DFT results

When Im-3m Mo(100) on I4/mcm Ba3SiO5(001) is calculated with r2SCAN+rVV10, the shortest interfacial contact distance is 2.06 Å and the dipole potential step across the interface is 3.44 eV.
We ran r2SCAN+rVV10 on the rhombohedral Bi3Se4 (0001)/cubic BN (110) interface and found that its shortest interfacial contact distance is 3.23 Å and its dipole potential step across the interface is 0.0456 eV.
We ran r2SCAN+rVV10 on the trigonal Ag2F (10-10)/trigonal Si3N4 (10-10) interface and found that its shortest interfacial contact distance is 1.61 Å and its dipole potential step across the interface is -0.0793 eV.
We ran r2SCAN+rVV10 on P4/nmm ZrS(001) on C2/c Y2MoO6(100) and found that its shortest interfacial contact distance is 2.10 Å and its dipole potential step across the interface is -0.600 eV.
We ran r2SCAN+rVV10 on the hexagonal NbN (10-10)/monoclinic Cu2SiS3 (010) interface and found that its shortest interfacial contact distance is 1.77 Å and its dipole potential step across the interface is 0.435 eV.
We ran r2SCAN+rVV10 on the hexagonal ScB2 (10-11)/rhombohedral Ga2O3 (0001) interface and found that its shortest interfacial contact distance is 1.57 Å and its dipole potential step across the interface is 0.0838 eV.
We ran r2SCAN+rVV10 on the cubic YMg (100)/orthorhombic Gd3GaO6 (110) interface and found that its shortest interfacial contact distance is 2.03 Å and its dipole potential step across the interface is 1.04 eV.
We ran r2SCAN+rVV10 on the α-Al (100)/cubic KNiF3 (100) interface and found that its shortest interfacial contact distance is 1.88 Å and its dipole potential step across the interface is 0.376 eV.
When the orthorhombic Y3Ge5 (001)/tetragonal BaTiO3 (100) interface is calculated with r2SCAN+rVV10, the shortest interfacial contact distance is 1.99 Å and the dipole potential step across the interface is -0.0177 eV.
We ran r2SCAN+rVV10 on the fcc Cu (110)/cubic Rb2SnCl6 (111) interface, coincidence cell 3 and found that its shortest interfacial contact distance is 2.20 Å and its dipole potential step across the interface is 0.438 eV.
When Fd-3m MgCu2(111) on P3121 AlAsO4(0001) is calculated with r2SCAN+rVV10, the shortest interfacial contact distance is 1.94 Å and the dipole potential step across the interface is -1.06 eV.
When the hexagonal Zr (10-11)/monoclinic As2Se3 (010) interface is calculated with r2SCAN+rVV10, the shortest interfacial contact distance is 2.53 Å and the dipole potential step across the interface is -1.03 eV.
We ran r2SCAN+rVV10 on Fm-3m Ag(111) on I-42d AgAlTe2(110), fit 2 and found that its shortest interfacial contact distance is 2.58 Å and its dipole potential step across the interface is -0.0275 eV.
We ran r2SCAN+rVV10 on the cubic ErSb (100)/orthorhombic Sr2Ge (001) interface and found that its shortest interfacial contact distance is 3.01 Å and its dipole potential step across the interface is 1.61 eV.
When the orthorhombic TiSi (110)/X1-La2SiO5 (10-1) interface is calculated with r2SCAN+rVV10, the shortest interfacial contact distance is 1.92 Å and the dipole potential step across the interface is 1.13 eV.
We ran r2SCAN+rVV10 on the face-centered cubic Ag (111)/cubic ScNiSb (110) interface, coincidence cell 3 and found that its shortest interfacial contact distance is 2.59 Å and its dipole potential step across the interface is 0.592 eV.
We ran r2SCAN+rVV10 on the SiO2 (001) (P4_32_12)/cubic BN (100) interface, coincidence cell 2 and found that its shortest interfacial contact distance is 1.45 Å.
When the monoclinic CuAl (10-1)/rhombohedral RbDyO2 (10-14) interface is calculated with r2SCAN+rVV10, the shortest interfacial contact distance is 1.81 Å and the dipole potential step across the interface is 3.65 eV.
When the hexagonal Zr3Al3C5 (0001)/monoclinic Al2O3 (100) interface is calculated with r2SCAN+rVV10, the shortest interfacial contact distance is 1.97 Å and the dipole potential step across the interface is 1.18 eV.
When the WC-type MoP (10-10)/triclinic HfZrO4 (001) [baddeleyite (001)] interface, coincidence cell 2 is calculated with r2SCAN+rVV10, the shortest interfacial contact distance is 1.63 Å and the dipole potential step across the interface is 0.304 eV.
We ran r2SCAN+rVV10 on the antifluorite Ir2P (110)/orthorhombic InGaN2 (100) [wurtzite (11-20)] interface and found that its shortest interfacial contact distance is 2.19 Å and its dipole potential step across the interface is 0.901 eV.
When the AlB2-type YSi2 (10-11)/tetragonal Cu2ZnGeS4 (001) interface is calculated with r2SCAN+rVV10, the shortest interfacial contact distance is 2.29 Å and the dipole potential step across the interface is -0.266 eV.
When the face-centered cubic Ag (111)/hexagonal Na3As (0001) interface is calculated with r2SCAN+rVV10, the shortest interfacial contact distance is 2.64 Å and the dipole potential step across the interface is 2.53 eV.
We ran r2SCAN+rVV10 on the tetragonal Ni3P (101)/monoclinic Nb2O5 (001) interface and found that its shortest interfacial contact distance is 1.65 Å and its dipole potential step across the interface is -0.391 eV.
When the face-centered cubic Ag (100)/tetragonal Ba2SnO4 (001) interface is calculated with r2SCAN+rVV10, the shortest interfacial contact distance is 2.55 Å and the dipole potential step across the interface is 2.16 eV.
We ran r2SCAN+rVV10 on the α-Al (100)/monoclinic Ag2ZnSiO4 (010) interface and found that its shortest interfacial contact distance is 1.82 Å and its dipole potential step across the interface is -0.559 eV.
We ran r2SCAN+rVV10 on the orthorhombic BaPd (010)/hexagonal WS2 (0001) interface and found that its shortest interfacial contact distance is 3.13 Å and its dipole potential step across the interface is -2.23 eV.
When the tetragonal TaP (103)/rhombohedral KSmS2 (10-14) interface, coincidence cell 2 is calculated with r2SCAN+rVV10, the shortest interfacial contact distance is 2.57 Å and the dipole potential step across the interface is 1.26 eV.
We ran r2SCAN+rVV10 on the tetragonal TaMoN (001)/MoSi2-type OsAl2 (001) interface and found that its shortest interfacial contact distance is 1.89 Å and its dipole potential step across the interface is -0.494 eV.
When the α-Ta (110)/TiO2 (100) (P4_2/mnm) interface is calculated with r2SCAN+rVV10, the shortest interfacial contact distance is 1.95 Å and the dipole potential step across the interface is -0.531 eV.
We ran r2SCAN+rVV10 on Pm-3m Ni3Ge(110) on Cmc21 Ge2ON2(110) and found that its shortest interfacial contact distance is 1.82 Å and its dipole potential step across the interface is -1.38 eV.
When the hexagonal La (0001)/trigonal SrZn2As2 (0001) interface is calculated with r2SCAN+rVV10, the shortest interfacial contact distance is 2.89 Å and the dipole potential step across the interface is -0.727 eV.